Calculated properties

According to PBE, Ca1 Mg1 P4 V2 [P4/mmm, #123] has a frequency of the lowest Γ-point optical mode (negative values denote imaginary frequencies) of -150.8 1/cm.